Within HSE06 hybrid DFT, CdHF3 (P21/c) is found to have a computed band gap E$_{g}$ of 6.07 eV.